At the PBEsol on rescaled r2SCAN geometries level, a free-standing 1.08 nm thick (0001) film of Os [P63/mmc] (5 atomic layers, with 7.7 H atoms/nm² adsorbed in an ordered layer on the top face) (remark: this method missed its lab check on elements' work functions) shows a work function (mean of the top and bottom faces) of 5.27 eV.